Simulation summary

- Sr2SnTeSe5 (Cmc21): r²SCAN+rVV10 density of states at the Fermi energy 0.11 per eV per atom
- ThB2C (R-3m, #166): r2SCAN product of resistivity and electron mean free path along the least favourable axis 28.6 ×10⁻¹⁶ Ω m²
- Na4ScPa3Se8 (R-3m): r²SCAN+rVV10 n(Sc 3d) per atom summed over filled states 1.6, n(Pa 6d) per atom summed over filled states 2.6, n(Pa 5f) per atom summed over filled states 1.8, VBM-referenced center of mass of the occupied Pa 5f partial DOS -0.89 eV, n(Se 4p) per atom summed over filled states 4.6, VBM-referenced center of mass of the occupied Se 4p partial DOS -3.73 eV
- Y3SbAs2 (Immm, #71): r²SCAN+rVV10 reflectance (λ = 450 nm) 37 %, reflectance (λ = 550 nm) 37 %, reflectance (λ = 633 nm) 37 %, reflectance (λ = 650 nm) 37 %
- CuRh3Fe2 (P4/mmm, #123): r2SCAN density of states at the Fermi energy 0.40 per eV per atom
- Pd2LaCaP2 (P63/mmc, #194): r2SCAN closest Pd–P contact distance 2.41 Å, closest Ca–Pd contact distance 3.08 Å, closest La–P contact distance 3.12 Å
- KFe2Al3Si2O12H2 (P1, #1): r²SCAN+U n(H 1s) per atom summed over filled states 0.3, VBM-referenced center of mass of the occupied H 1s partial DOS -8.04 eV, n(Si 3p) per atom summed over filled states 0.9, VBM-referenced center of mass of the occupied Si 3p partial DOS -5.88 eV, n(O 2p) per atom summed over filled states 5.2, VBM-referenced center of mass of the occupied O 2p partial DOS -4.45 eV
- Ga3Zn4Ag (C2/m, #12): r2SCAN n(Ag 4d) per atom summed over filled states 9.7, EF-referenced center of mass of the occupied Ag 4d partial DOS -5.54 eV, n(Zn 3d) per atom summed over filled states 10, EF-referenced center of mass of the occupied Zn 3d partial DOS -7.86 eV, n(Ga 4s) per atom summed over filled states 1.4, EF-referenced center of mass of the occupied Ga 4s partial DOS -6.39 eV
- GdIrGe2 (Immm): r2SCAN (remark: metallic, and in good metals electrons carry most of the heat) K/G 2.14, longitudinal acoustic velocity 4.46 km s⁻¹, transverse elastic wave velocity vt 2.39 km s⁻¹, vm 2.67 km s⁻¹, Debye temperature θD 297 K, minimal lattice thermal conductivity (k_min) 0.72 W/m-K
- Ga2ZnPt2Sc (P-3m1, #164): r2SCAN volume 16.1 Å³ per atom
- Pt2PdZnO6 (Cmmm, #65): r²SCAN shifted to the HSE06 gap zero-frequency electronic refractive index 2.77, optical dielectric constant 7.66, optical constant n at 589 nm 3.02, birefringence Δn at long wavelengths 0.112, birefringence value (Δn) at λ = 589 nm 0.256, direct absorption edge (α = 1 μm⁻¹) 2.42 eV
- CuCs2I2Cl4 (I4/mmm, #139): r²SCAN+rVV10 magnetic polarization J 0.040 T
- CrPbNaCl6 (P-31c, #163): r²SCAN+U+rVV10 average partial charge on sodium by Bader partitioning 0.90 e, average partial charge on lead by Bader partitioning 1.35 e, average partial charge on chromium by Bader partitioning 1.68 e, average partial charge on chlorine by Bader partitioning -0.65 e
- Mg3Zr2 (R-3m): r2SCAN C11 117 GPa, C12 40.1 GPa, C13 18.1 GPa, C33 139 GPa, C44 22.7 GPa, C14 -17.9 GPa
- ZnNiGe (F-43m, #216): r2SCAN interband imaginary permittivity ε″ at 3 eV 17, interband imaginary permittivity ε″ at 5 eV 6.0
- Ga9Ir2Sc3 (Immm, #71), 193Ir Mössbauer resonance: r2SCAN isomeric shift of iridium referred to Ir metal -0.68 mm/s
- SmNaCl4 (P-1, #2): r²SCAN+rVV10 hole effective mass at 14° from [1−11] 2.2 mₑ, hole effective mass at 18° from [10−1] 6.2 mₑ, mh* (21° from b) 26 mₑ
- Sn2Zn2BaO7 (I4/mmm, #139): r2SCAN n(Sn 5p) per atom summed over filled states 0.9, VBM-referenced center of mass of the occupied Sn 5p partial DOS -4.25 eV, n(O 2p) per atom summed over filled states 5.2, VBM-referenced center of mass of the occupied O 2p partial DOS -2.43 eV
- RbMgBO3 (P213): r2SCAN mean Rb Bader volume 24.9 Å3, mean Mg Bader volume 4.9 Å3, mean B Bader volume 1.7 Å3, mean O Bader volume 17.1 Å3
- PtLa3Ge (Pnma, #62): r2SCAN magnetization M 0.15 μ_B/atom
- CsAgRuCl6 (C2): r²SCAN+rVV10 shifted to the HSE06 gap direct absorption edge (α = 10 μm⁻¹) 1.91 eV, maximum theoretical PV efficiency for a 0.5-micrometer-thick absorber (direct absorption only) 25.9 %
- CrTi2B6 (P6/mmm, #191): r2SCAN Ti 3d partial density of states at the Fermi level per eV per Ti atom 0.34, Cr 3d partial density of states at the Fermi level per eV per Cr atom 0.66, B 2p partial density of states at the Fermi level per eV per B atom 0.041
- Zn2Pd6B (Fm-3m, #225): r2SCAN density of states at the Fermi energy 0.26 per eV per atom
- PbP7 (P21/c): r2SCAN ΔE_hull 0.0 meV/atom, cohesive energy (E_coh) 3.36 eV per atom, density 3.91 g/cc, formation energy per atom including spin-orbit coupling -0.029 eV per atom
- PuBiRb2Se4 (P2/m, #10): r²SCAN+rVV10 electron DOS mass mde 8.2 mₑ, conduction band effective density of states Nc at room temperature 5.9e+20 cm^-3, E(next same-spin CB) − E(lowest CB) 0.14 eV, hole effective mass 1.8 mₑ, mdh* 5.1 mₑ, valence-band effective DOS at room temperature 2.9e+20 cm^-3
- CuNi4Ca (P-6m2, #187): r2SCAN Ca magnetic moment -0.04 μ_B, Cu magnetic moment 0.03 μ_B
- TcKCl5 (P-1, #2): r²SCAN+rVV10 electron DOS mass mde 5.0 mₑ, conduction band effective density of states Nc at room temperature 2.8e+20 cm^-3, E(next same-spin CB) − E(lowest CB) 0.13 eV, hole effective mass 5.2 mₑ, mdh* 5.9 mₑ, valence-band effective DOS at room temperature 3.6e+20 cm^-3
- AuNi3C (Pm-3m, #221), 197Au Mössbauer resonance: r2SCAN nuclear quadrupole splitting of Au 0.00 mm/s
- ZnOsSc2 (P4/mmm, #123): r2SCAN volume 17.6 Å³ per atom
- Al4Ir2NiCa (R-3m, #166): r2SCAN computed energy gap 0.00 eV
- Y6GeTe3S2 (C2/m): r²SCAN+rVV10 CIELAB lightness L* 62, redness (a*) 2, yellowness (b*) 4, chroma in the CIE L*a*b* colour space 4
- VRb3Se4 (I-43m, #217): r²SCAN+rVV10 E(VB) − E(VB−1) 0.00 eV